Q: What does r2SCAN give for a titanium atom occupying a gallium lattice site in zinc-blende gallium(III) arsenide (net charge +1 e)?
A: The isotropic on-site force constant of Ti is 12.3 eV/Å².

Task: estimate the PBEsol result for Ti on Si's site in 3C-SiC in F-43m (neutral) (remark: from a small supercell, whose images affect the defect strongly).
Answer: isotropic on-site force constant of Ti 23.7 eV/Å²

Task: estimate the HSE06 result for a titanium atom occupying a gallium lattice site in alpha-gallium(III) nitride (net charge +1 e) (remark: from a small supercell, whose images affect the defect strongly).
Answer: Ti self-force constant along the softest principal axis 25.6 eV/Å², Ti self-force constant in the principal direction of intermediate stiffness 28.7 eV/Å² and on-site spring constant k_max of titanium in the direction of greatest stiffness 28.7 eV/Å²

Task: estimate the r2SCAN result for Ti on Hf's site in monoclinic HfO2 in P21/c (neutral).
Answer: Ti self-force constant along the softest principal axis 17.4 eV/Å², Ti self-force constant in the principal direction of intermediate stiffness 19.1 eV/Å² and on-site spring constant k_max of titanium in the direction of greatest stiffness 20.6 eV/Å²